Calculated properties

ordered Hf0.5Ti1.5Al [P-3m1], substitutional Ta on the Hf site, 1-in-6 replacement
functional: r2SCAN+SOC
density of states within about 0.4 eV of the Fermi energy: 0.900 states/eV per atom

La6SiP2S3 [C2/m], neutral S monovacancy (site 2 of 2), simulation box of 36 atoms
functional: HSE06
density of states within about 0.4 eV of the Fermi energy: 0.317 states/eV per atom

HfCoSi [Pnma]
functional: AM05
density of states within about 0.4 eV of the Fermi energy: 0.688 states/eV per atom

CaMg6Y [P-6m2]
functional: GGA-PBEsol
density of states within about 0.4 eV of the Fermi energy: 0.713 states/eV per atom

FePdNi6 [P-6m2]
functional: r²SCAN
density of states within about 0.4 eV of the Fermi energy: 1.031 states/eV per atom
spin polarisation in the vicinity of the Fermi level: -71.03 %
largest atomic spin magnetic moment: 3.236 Bohr magnetons

ordered Ir3Te7.5Se0.5 [P1], intermediate pair configuration
functional: GGA-PBEsol
density of states within about 0.4 eV of the Fermi energy: 0.328 states/eV per atom
pair interaction energy E_int (negative values indicate attraction): -0.215 eV

Ni5Ga6 [C2/m]
functional: r2SCAN+rVV10
density of states within about 0.4 eV of the Fermi energy: 0.398 states/eV per atom

LaPd4ZnAl2 [R-3m], substitutional Cd on the Zn site, 1-in-4 replacement
functional: GGA-PBEsol
density of states within about 0.4 eV of the Fermi energy: 0.473 states/eV per atom

Pt6CuAgZn [Fmm2]
functional: GGA-PBEsol
density of states within about 0.4 eV of the Fermi energy: 0.885 states/eV per atom
ΔE_mix vs. Fmmm Pt6Cu2Zn and Fmmm Pt6Ag2Zn: 14.52 meV per atom

Ir3Co4 [R3m]
functional: GGA-PBEsol
density of states within about 0.4 eV of the Fermi energy: 1.234 states/eV per atom
spin polarisation in the vicinity of the Fermi level: -26.55 %
largest atomic spin magnetic moment: 1.771 Bohr magnetons

CaSn2Sb [P4/mmm], neutral O interstitial, simulation box of 32 atoms
functional: r²SCAN
density of states within about 0.4 eV of the Fermi energy: 0.442 states/eV per atom

Ti4Nb2CN5 [C2/m], O substituting for N (site 3 of 3), 1 in 15
functional: r²SCAN
density of states within about 0.4 eV of the Fermi energy: 0.397 states/eV per atom